Computed values

Ba2PdPt4In3 [P-4m2]; r²SCAN; CIE 1976 lightness 76; CIE 1976 a* coordinate 3; CIELAB b* -1; chroma C* 3